binary-encounter-Bethe (BEB) theory on Hartree-Fock orbitals with an ωB97M-V threshold gives gaseous SnCl2(NMe3) (name: dichloro(trimethylamine)tin) (remark: not checked against measurements) a k$_{iz}$ (Maxwellian, T$_{e}$ = 2 eV) of 6e-16 m³/s, a k$_{iz}$ (Maxwellian, T$_{e}$ = 3 eV) of 4.6e-15 m³/s, a k$_{iz}$ (Maxwellian, T$_{e}$ = 5 eV) of 2.9e-14 m³/s and a k$_{iz}$ (Maxwellian, T$_{e}$ = 10 eV) of 1.4e-13 m³/s.
PBEsol gives a single copper atom on the (0001) face of zirconium (remark: the same calculation in r2SCAN+rVV10 missed its lab check on metal adatoms) an E$_{ads}$ (vs. isolated atom, negative = bound) of -3.830 eV.
PBE0-D3(BJ) on r²SCAN+rVV10 geometries predicts that the reaction Si-Si + HF → Si-F + H-Si of one molecule with one Si-Si bond in amorphous SiOₓ with x = 1.5 (modelled as Si44O66) (at one 2.33 Å bond picked as typical, with the attacked Si bonded to 1 O and 3 Si, and the leaving Si to 3 O and 1 Si at angles of 105°, 110° and 115° to the bond) (remark: not checked against measurements; the glass is a bond-switching model) has an energy of the molecular precursor state relative to the gas-phase molecule plus the empty glass of 0.14 eV.
detailed balance with unit sticking on r²SCAN+rVV10//rev-vdW-DF2 predicts that adsorbed TiCl$_{4}$ on Si-terminated C54-TiSi$_{2}$(111) (remark: the same calculation in rev-vdW-DF2 missed its lab check on binding energies) has a desorption rate constant at 200 °C, log10(k/s⁻¹) of 8.9, a desorption rate constant at 300 °C, log10(k/s⁻¹) of 10.1 and a desorption rate constant at 400 °C, log10(k/s⁻¹) of 11.0.
r²SCAN+rVV10 predicts that (Sc, V) co-doped monoclinic ZrO$_{2}$ (P21/c) with 6.25% Sc and 6.25% V on the cation sites (fully relaxed Zr$_{28}$Sc$_{2}$V$_{2}$O$_{64}$ supercell, one special quasi-random structure) has a tr(ε^S)/3 (static, relative) of 21.7, a lowest principal static dielectric constant at constant strain of 16.6, an intermediate principal static dielectric constant at constant strain of 23.5 and a highest principal static relative permittivity at constant strain of 25.0.
HSE06 on r²SCAN+rVV10 geometries gives (Al, H) co-doped anatase TiO$_{2}$ (1 Al_Ti + 1 H_i in 16 f.u.) (most stable configuration found, fully relaxed cell, P1 symmetry) (remark: not checked against measurements) a calculated bandgap energy of 3.71 eV.
r²SCAN+rVV10 predicts that one Ag atom on a free-standing pristine MoSe$_{2}$ monolayer with the trigonal prismatic 1H structure (at the saddle point for penetration through the sheet) has an energy required to deform the sheet of 5.69 eV.
CCSD(T) with measured sublimation enthalpies gives the reaction Ir(EtCp)(chd)(g) + 69/2 N2O(g) → Ir(s) + 13 CO2(g) + 69/2 N2(g) + 17/2 H2O(g) (chd: 1,3-cyclohexadiene) a heat of reaction at 298 K (ΔH) of -106.90 eV.